Simulation summary

## monoclinic ZrO2 in P21/c, Zr-site La adjacent to Zr-site Ta (La_Zr–Ta_Zr), charge +1, spin 1/2, about C1 symmetry, nucleus: Zr with 7 O at 2.03 to 2.27 Å, 2.27 Å from the atom with the most spin
r2SCAN on HSE06 geometries results
remark: hardly checked against measurements for such a metal; a lower, rearranged state exists; the isotropic part lacks core polarization; in a test radical the isotropic part was over 25% off the all-electron value
axial ⁹¹Zr hyperfine coupling b (A∥ = a + 2b): 0.34 MHz